{"compound": "CuTi3", "space_group": "#123", "method": "PBEsol", "remark": "doubtful: the average over energy may be far from the value at the Fermi level itself, and can even change the other way", "N(E) within ~0.4 eV of E_F [states/eV per atom]": 1.002}
{"compound": "Ga3AsSb2", "space_group": "#25", "system": "neutral arsenic self-interstitial, calculated in a cell of 24 atoms", "method": "HSE06", "calculated largest energy gap near the Fermi level [eV]": 0.224, "calculated energy gap between occupied and unoccupied states [eV]": 0.000}
{"compound": "Mn3Ta2Ge", "space_group": "#194", "system": "neutral germanium vacancy, calculated in a cell of 36 atoms", "method": "HSE06", "N(E) within ~0.4 eV of E_F [states/eV per atom]": 0.498, "spin polarization P close to the Fermi level [%]": 0.83, "total magnetization of the cell [Bohr magnetons]": 39.7, "max. atomic spin moment m_s [Bohr magnetons]": 3.458}
{"compound": "WO3", "space_group": "#113", "system": "iridium-for-tungsten substitution, substituted fraction x = 1/8", "method": "PBEsol", "energy of substitution [eV]": 7.23}
{"compound": "SnBaF6", "space_group": "#225", "system": "(001) face, 4.5 Å thin film", "method": "TASK", "ionization potential (IP) [eV]": 8.90}
{"compound": "CrPdO4", "space_group": "#65", "system": "(100) face, 9.4 Å thin film", "method": "r2SCAN", "γ_surf [J m-2]": 1.19}
{"compound": "Fe5PtPd4", "space_group": "P4/mmm", "system": "Li substituting for Pd (site 1 of 2), 12.5% Li", "method": "LDA", "N(E) within ~0.4 eV of E_F [states/eV per atom]": 0.877, "spin polarization P close to the Fermi level [%]": -47.64, "total magnetization of the cell [Bohr magnetons]": 30.7, "max. atomic spin moment m_s [Bohr magnetons]": 2.777}
{"compound": "BaLaSi2", "space_group": "P21/m", "system": "Sr substituting for Ba, 1 in 8", "method": "PBEsol", "energy of substitution [eV]": 0.01}
{"compound": "ZrAg2Sr2S5", "space_group": "#12", "system": "(010) face, 3.9 Å thin film", "method": "optB88-vdW", "γ_surf [J m-2]": 0.56}
{"compound": "Ge2SnCl8", "space_group": "#12", "method": "LDA", "remark": "doubtful: it includes the strain energy of another functional's geometry", "E_f [eV per atom]": -1.02}
{"compound": "Ga2Nb2Ti", "space_group": "#127", "method": "r2SCAN+SOC", "remark": "doubtful: it includes the strain energy of another functional's geometry", "E_f [eV per atom]": -0.45}
{"compound": "RuTaK2O6", "space_group": "#225", "system": "niobium-for-tantalum substitution, substituted fraction x = 1/4", "method": "LDA", "remark": "not the ground state; doubtful: it includes the strain energy of another functional's geometry", "energy of substitution [eV]": 0.66}
{"compound": "La3FeAu", "space_group": "C2/m", "method": "WC", "N(E) within ~0.2 eV of E_F [states/eV per atom]": 1.297, "spin polarization P close to the Fermi level [%]": -16.89, "max. atomic spin moment m_s [Bohr magnetons]": 1.841}
{"compound": "AgNa2Cl3", "space_group": "#71", "system": "(100) face, 7.9 Å thin film", "method": "PET-MAD-S 1.6 (machine-learned potential)", "γ_surf [J m-2]": 0.38}
{"compound": "GaIn5P4Sb2", "space_group": "#21", "system": "neutral indium vacancy (site 1 of 3), calculated in a cell of 24 atoms", "method": "r2SCAN+SOC", "calculated energy gap between occupied and unoccupied states [eV]": 0.000}
{"compound": "PbCaBa", "space_group": "#62", "system": "bismuth-for-lead substitution, substituted fraction x = 1/8", "method": "r2SCAN", "energy of substitution [eV]": -0.43}